Computed values

[r2SCAN meta-GGA] CCrGaV in P6̄m2, #187: maximum spin moment within an atomic sphere = 1.54 μ_B, energy change from the most favourable altermagnetic order to the most favourable competing order = -125 meV per magnetic atom
[r2SCAN meta-GGA] face-centered cubic La: average atomic basin volume of lanthanum from Bader analysis = 36.9 Å^3
[r2SCAN meta-GGA] SrMgAu in P-62m: G-modulus = 15.2 GPa, elastic modulus (E) = 41.0 GPa, lateral contraction ratio ν = 0.34, crystallographic density Dx = 6.46 g/cm3, hydrostatic bulk modulus = 43.4 GPa, AU = 0.54
[r2SCAN+rVV10] BiIn₂Se₄ in I4/m, #87: in-plane (ab) hole effective mass = 2.2 m₀, c-axis hole effective mass = 2.1 m₀